Simulation summary

EuOF in P4/nmm by DFT (r2SCAN) → total magnetic moment per atom 2.00 μ_B/atom